{"formula": "AgBiTi2O6", "sg": "No. 146", "case": "(02-21) surface", "xc": "r2SCAN+rVV10", "surface energy [J/m2]": 1.06}
{"formula": "Li6Cd5SnSb4", "sg": "No. 1", "case": "(322) surface", "xc": "r2SCAN+rVV10", "surface energy [J/m2]": 0.59}
{"formula": "Mo3C2", "sg": "No. 31", "case": "(001) surface", "xc": "r2SCAN", "surface energy [J/m2]": 3.02}
{"formula": "PbGeSe2", "sg": "R3m", "case": "(10-17) surface", "xc": "r2SCAN+rVV10", "surface energy [J/m2]": 0.40}
{"formula": "NaAcS2", "sg": "No. 141", "case": "(105) surface", "xc": "r2SCAN+rVV10", "surface energy [J/m2]": 0.65}
{"formula": "TlNbSe3", "sg": "No. 36", "case": "(201) surface", "xc": "r2SCAN+rVV10", "surface energy [J/m2]": 0.34}
{"formula": "Cs4Si4Te3Se7", "sg": "No. 9", "case": "(110) surface", "xc": "r2SCAN+rVV10", "surface energy [J/m2]": 0.22}
{"formula": "ordered Mg0.5Cd0.5I2", "sg": "No. 82", "case": "(100) surface", "xc": "r2SCAN", "surface energy [J/m2]": 0.18}
{"formula": "ZrSn2Se4", "sg": "No. 12", "case": "(100) surface", "xc": "r2SCAN+rVV10", "surface energy [J/m2]": 0.22}
{"formula": "HfZrCu", "sg": "No. 129", "case": "(213) surface", "xc": "r2SCAN", "surface energy [J/m2]": 2.07}
{"formula": "KNa5(O2)3", "sg": "Amm2", "case": "(120) surface", "xc": "r2SCAN", "surface energy [J/m2]": 0.54}
{"formula": "GeSiB38As38", "sg": "No. 1", "case": "(10-1-1) surface", "xc": "r2SCAN", "remark": "may be polar", "surface energy [J/m2]": 1.68}
{"formula": "LaOs3IrSb12", "sg": "No. 148", "case": "(3-2-12) surface", "xc": "r2SCAN", "surface energy [J/m2]": 1.26}
{"formula": "PrSb3S6", "sg": "No. 11", "case": "(001) surface", "xc": "r2SCAN+rVV10", "surface energy [J/m2]": 0.28}
{"formula": "BaSrTiSnO6", "sg": "No. 216", "case": "(211) surface", "xc": "r2SCAN", "surface energy [J/m2]": 1.30}
{"formula": "Ag2Au", "sg": "No. 71", "case": "(013) surface", "xc": "r2SCAN", "surface energy [J/m2]": 0.91}
{"formula": "ZnAlON", "sg": "No. 24", "case": "(102) surface", "xc": "r2SCAN", "surface energy [J/m2]": 1.88}
{"formula": "Ga6ON5", "sg": "No. 156", "case": "(10-10) surface", "xc": "r2SCAN", "surface energy [J/m2]": 1.68}
{"formula": "Re2B", "sg": "No. 194", "case": "(0001) surface", "xc": "r2SCAN", "surface energy [J/m2]": 3.06}
{"formula": "VMo2", "sg": "No. 164", "case": "(10-11) surface", "xc": "r2SCAN", "surface energy [J/m2]": 3.39}
{"formula": "Y4Si3H4Br4F10", "sg": "C2/m", "case": "(11-2) surface", "xc": "r2SCAN", "remark": "may be polar", "surface energy [J/m2]": 0.33}
{"formula": "CdBe5Se6", "sg": "No. 115", "case": "(201) surface", "xc": "r2SCAN", "remark": "may be polar", "surface energy [J/m2]": 0.58}
{"formula": "NaTaO2", "sg": "No. 194", "case": "(0001) surface", "xc": "r2SCAN", "surface energy [J/m2]": 1.02}
{"formula": "Zr2Co2SnTe", "sg": "I-42d", "case": "(100) surface, no spin", "xc": "r2SCAN+rVV10", "surface energy [J/m2]": 2.18}
{"formula": "PrHg6", "sg": "P4/mmm", "case": "(102) surface", "xc": "r2SCAN", "surface energy [J/m2]": 0.57}
{"formula": "Ca3ZnO", "sg": "No. 221", "case": "(210) surface", "xc": "r2SCAN", "surface energy [J/m2]": 0.84}
{"formula": "Tl2Sb2O(PO4)2", "sg": "No. 8", "case": "(010) surface", "xc": "r2SCAN", "surface energy [J/m2]": 0.21}
{"formula": "Hg2Ge2AsP3", "sg": "No. 5", "case": "(20-1) surface", "xc": "r2SCAN", "surface energy [J/m2]": 0.55}
{"formula": "Ti6Si2B", "sg": "No. 189", "case": "(21-31) surface", "xc": "r2SCAN", "surface energy [J/m2]": 2.53}
{"formula": "Na2InAlSn4", "sg": "No. 5", "case": "(110) surface", "xc": "r2SCAN", "remark": "may be polar", "surface energy [J/m2]": 0.55}
{"formula": "Sc5Se4", "sg": "No. 166", "case": "(10-14) surface", "xc": "PBEsol", "surface energy [J/m2]": 0.99}
{"formula": "InGa2Al2Sb5", "sg": "C2", "case": "(110) surface", "xc": "r2SCAN+rVV10", "surface energy [J/m2]": 0.75}